Computed values

We ran HSE06 + spin-orbit coupling on holes in FePtSb$_2$Zr$_2$ (space group I$\bar{4}$2d, #122) and found that its thermopower at 600 K for a doping level of 1e+18 cm⁻³ is 761 uV/K, its thermopower at 600 K for a doping level of 1e+19 cm⁻³ is 562 uV/K, its thermopower at 600 K for a doping level of 1e+20 cm⁻³ is 365 uV/K and its thermopower at 600 K for a doping level of 1e+21 cm⁻³ is 178 uV/K.

When cubic CsK$_2$Sb is calculated with r²SCAN and r²SCAN+rVV10, the highest longitudinal-optic (LO) polar mode frequency is 126 cm⁻¹.